{"compound": "Fe4Ga3Ge", "space_group": "P4/mmm", "method": "DFT-PBEsol", "density ρ [g/cc]": 9.062, "mean nearest-neighbour distance [Å]": 2.457, "lattice parameter along the a axis [Å]": 2.848, "cell parameter along the c axis [Å]": 11.42, "average first-shell bond length around the Fe site [Å]": 2.569}
{"compound": "NaRbTe", "space_group": "P-62m", "method": "DFT-PBEsol", "density ρ [g/cc]": 3.327, "mean nearest-neighbour distance [Å]": 3.494, "lattice parameter along the a axis [Å]": 9.059, "cell parameter along the c axis [Å]": 4.974, "average of the 12 shortest interatomic distances from the Rb site [Å]": 3.831}
{"compound": "Ba3MgO4", "space_group": "R-3c, rhombohedral", "method": "DFT (r2SCAN)", "density ρ [g/cc]": 5.501, "mean nearest-neighbour distance [Å]": 2.325, "lattice parameter along the a axis [Å]": 7.990, "cell parameter along the c axis [Å]": 16.39, "average distance between Mg and its 3 nearest neighbours [Å]": 1.885}
{"compound": "MgZr2In", "space_group": "Fm-3m, cubic", "method": "DFT (r2SCAN)", "density ρ [g/cc]": 6.117, "mean nearest-neighbour distance [Å]": 3.049, "lattice parameter along the a axis [Å]": 7.042, "average of the 8 shortest interatomic distances from the Zr site [Å]": 3.049}
{"compound": "BiSCl", "space_group": "P63mc", "method": "rev-vdW-DF2", "density ρ [g/cc]": 5.463, "mean nearest-neighbour distance [Å]": 2.800, "lattice parameter along the a axis [Å]": 4.031, "cell parameter along the c axis [Å]": 11.94, "average of the 3 shortest interatomic distances from the S site [Å]": 2.734, "experiment": "BiSCl (Pnma): density 6.04 g/cm³ (298 K, X-ray)"}
{"compound": "Hf2IClBr4", "space_group": "Pm, monoclinic", "method": "r2SCAN+D3(BJ)", "density ρ [g/cc]": 5.471, "mean nearest-neighbour distance [Å]": 2.647, "lattice parameter along the a axis [Å]": 6.770, "cell length b [Å]": 6.178, "cell parameter along the c axis [Å]": 6.869, "lattice angle β of the conventional cell [deg]": 117.6}
{"compound": "Ti3W2", "space_group": "R-3m", "method": "DFT (r2SCAN)", "density ρ [g/cc]": 10.38, "mean nearest-neighbour distance [Å]": 2.660, "lattice parameter along the a axis [Å]": 4.511, "cell parameter along the c axis [Å]": 13.93, "average of the 8 shortest interatomic distances from the W site [Å]": 2.726}
{"compound": "VO2F", "space_group": "Imma, orthorhombic", "method": "hybrid DFT (HSE06)", "density ρ [g/cc]": 3.458, "mean nearest-neighbour distance [Å]": 1.812, "lattice parameter along the a axis [Å]": 5.244, "cell length b [Å]": 7.070, "cell parameter along the c axis [Å]": 5.281, "average of the 6 shortest interatomic distances from the V site [Å]": 1.835}
{"compound": "SbClBr2", "space_group": "P1, triclinic", "method": "r2SCAN+D3(BJ)", "density ρ [g/cc]": 3.786, "mean nearest-neighbour distance [Å]": 2.496, "lattice parameter along the a axis [Å]": 6.379, "cell length b [Å]": 7.148, "cell parameter along the c axis [Å]": 7.452, "average of the 6 shortest interatomic distances from the Sb site [Å]": 2.883}
{"compound": "Cd3Pt4Li", "space_group": "I4/mmm, tetragonal", "method": "DFT (r2SCAN)", "density ρ [g/cc]": 14.37, "mean nearest-neighbour distance [Å]": 2.797, "lattice parameter along the a axis [Å]": 4.113, "cell parameter along the c axis [Å]": 15.37, "average of the 12 shortest interatomic distances from the Li site [Å]": 2.825}
{"compound": "CsRbSn2F6", "space_group": "Amm2, orthorhombic", "method": "DFT-PBEsol", "density ρ [g/cc]": 4.200, "mean nearest-neighbour distance [Å]": 2.254, "lattice parameter along the a axis [Å]": 6.413, "cell length b [Å]": 4.462, "average of the 3 shortest interatomic distances from the Sn site [Å]": 2.116}
{"compound": "Mo3Rh", "space_group": "Immm, orthorhombic", "method": "DFT (r2SCAN)", "density ρ [g/cc]": 10.64, "mean nearest-neighbour distance [Å]": 2.632, "lattice parameter along the a axis [Å]": 3.253, "cell length b [Å]": 4.377, "cell parameter along the c axis [Å]": 8.564, "average of the 14 shortest interatomic distances from the Rh site [Å]": 2.890}